{"compound": "Mo3TaTi (100)", "space_group": "Fmm2", "system": "9.5 Å thick layer", "method": "PBEsol", "DOS within ~0.2 eV of EF [states/eV per atom]": 1.192}
{"compound": "In2Cu2Sb (100)", "space_group": "C2/m", "system": "17.2 Å thick layer", "method": "r2SCAN", "DOS within ~0.2 eV of EF [states/eV per atom]": 0.351}